orpiment (diarsenic trisulfide) (space group No. 14), -2.4% [001] uniaxial strain
functional: r²SCAN+D3(BJ)
longest S bond length in the first coordination shell: 2.286 Å
mean transverse strain ε_trans: 1.196 %

TaWS5 (space group C2/c), at 1.5 GPa
functional: r2SCAN
longest S bond length in the first coordination shell: 2.955 Å
dilatation ΔV/V: -1.562 %

C26H12S8 (space group No. 2)
functional: rVV10
longest S bond length in the first coordination shell: 1.774 Å

sulphur (space group No. 15), at 2 GPa
functional: HSE06+D3
longest S bond length in the first coordination shell: 2.052 Å
dilatation ΔV/V: -16.69 %

wurtzite-stannite Cu2CdGeS4 (space group Pmn21), +0.5% biaxial strain in the (010) plane
functional: HSE06
longest S bond length in the first coordination shell: 2.568 Å
(010) out-of-plane strain: -0.458 %

B2S2O9 (space group No. 5), at 6 GPa
functional: HSE06+D3
longest S bond length in the first coordination shell: 1.498 Å
dilatation ΔV/V: -12.06 %

Pd3S (space group No. 63), +1.5% [100] uniaxial strain
functional: r2SCAN
longest S bond length in the first coordination shell: 2.426 Å
mean transverse strain ε_trans: -0.747 %

Li4SiGeS6 (space group Cm), -1.5% biaxial strain in the (001) plane
functional: HSE06
longest S bond length in the first coordination shell: 2.501 Å
(001) out-of-plane strain: 0.976 %

silicon monosulfide (space group No. 36), +1.5% [100] uniaxial strain
functional: rVV10
longest S bond length in the first coordination shell: 2.190 Å
mean transverse strain ε_trans: -0.440 %

C34H22S4 (space group No. 12), at 1 GPa
functional: rVV10
longest S bond length in the first coordination shell: 1.763 Å
dilatation ΔV/V: -6.738 %

AuAgS4 (space group No. 13), (001) plane strained biaxially by +1%
functional: HSE06
longest S bond length in the first coordination shell: 2.038 Å
(001) out-of-plane strain: -0.637 %

C8H16N2O8S2 (space group No. 2), -1% [001] uniaxial strain
functional: HSE06+D3
longest S bond length in the first coordination shell: 1.336 Å

Ag4SnSiS6 (space group Cm), +1.5% shear strain between [100] and [010]
functional: HSE06
remark: doubtful: the result may have an error that comes from the set-up or the analysis
longest S bond length in the first coordination shell: 2.601 Å

stibnite antimony(III) sulfide (space group No. 62), (100) plane strained biaxially by +0.75%
functional: r²SCAN+D3(BJ)
longest S bond length in the first coordination shell: 2.682 Å
(100) out-of-plane strain: -0.597 %

C4H12F4O2S2Sn2 (space group No. 2), at 6 GPa
functional: r²SCAN+D3(BJ)
longest S bond length in the first coordination shell: 1.535 Å
dilatation ΔV/V: -21.48 %

C20H12N4S4 (space group No. 15)
functional: r²SCAN+D3(BJ)
longest S bond length in the first coordination shell: 1.739 Å

La2YIn3S6 (space group C2/m), +2.25% biaxial strain in the (010) plane
functional: HSE06
longest S bond length in the first coordination shell: 3.416 Å
(010) out-of-plane strain: -1.370 %

C8H12S4 (space group P-1), at 1 GPa
functional: HSE06+D3
longest S bond length in the first coordination shell: 1.609 Å
dilatation ΔV/V: -8.626 %

La3TaS7 (space group No. 63), (001) plane strained biaxially by +1%
functional: HSE06
longest S bond length in the first coordination shell: 2.898 Å
(001) out-of-plane strain: -0.563 %

Bi2O2S (space group Pnnm)
functional: HSE06
longest S bond length in the first coordination shell: 3.903 Å

C2N2S3 (space group Pnma), at 6 GPa
functional: HSE06+D3
longest S bond length in the first coordination shell: 2.035 Å
dilatation ΔV/V: -26.04 %

SrAg2GeS4 (space group No. 31), (100) plane strained biaxially by +3%
functional: HSE06
longest S bond length in the first coordination shell: 2.564 Å
(100) out-of-plane strain: -3.140 %

Zn2SSe (space group No. 8), -0.5% [100] uniaxial strain
functional: r2SCAN
longest S bond length in the first coordination shell: 2.361 Å
mean transverse strain ε_trans: 0.147 %

K2MnS2 (space group No. 72), +0.75% [100] uniaxial strain
functional: r2SCAN
longest S bond length in the first coordination shell: 2.441 Å
mean transverse strain ε_trans: -0.252 %